Simulation summary

a free-standing (110) film of 8 cation layers cut from monoclinic (P21/c) ZrO2, with 3 × (O replaced by NH) on each face per 39 Å² cell; one-shot HSE06 on r2SCAN+rVV10 orbitals and geometries (remark: not checked against measurements; sensitive to the arrangement of H); change in ionisation energy from the bare film (from the bulk band edge, mean of both faces) -0.66 eV
a free-standing (111) film of 5 cation layers cut from non-polar orthorhombic (Pbcn) HfO2, indexed on a 4.9 × 5.7 × 5.2 Å cell, with 1 HF taken up on each face per 48 Å² cell; one-shot HSE06 on r2SCAN+rVV10 orbitals and geometries (remark: not checked against measurements; sensitive to the arrangement of H); change in ionisation energy from the bare film (from the bulk band edge, mean of both faces) 0.18 eV
M-phase (P21/c) Hf0.5Zr0.5O2 (-111) film with 5 layers of metal ions and vacuum on both sides, Hf/Zr in alternate layers, double-sided adsorption, 5 H2O per side, cell area 44 Å²; one-shot HSE06 on r2SCAN+rVV10 orbitals and geometries (remark: not checked against measurements; some molecules are loosely bound and turn easily; sensitive to the arrangement of H); change in ionisation energy from the bare film (from the bulk band edge, mean of both faces) -1.32 eV
(11-20)-cut slab of B4 (wurtzite, P63mc) ZnO with 10 cationic layers and vacuum on both sides, after adsorption of 2 H2O per 29 Å² on each of the two surfaces; one-shot HSE06 on r2SCAN+rVV10 orbitals and geometries (remark: not checked against measurements; sensitive to the arrangement of H); change in ionisation energy from the bare film (from the bulk band edge, mean of both faces) -0.57 eV
free-standing (001)-oriented anatase TiO2 film (I41/amd, 6 cation layers thick), 2×2 lateral supercell (A = 57 Å²), top and bottom surfaces each carrying 3 HF; one-shot HSE06 on r2SCAN+rVV10 orbitals and geometries (remark: not checked against measurements; sensitive to the arrangement of H); change in ionisation energy from the bare film (from the bulk band edge, mean of both faces) 0.58 eV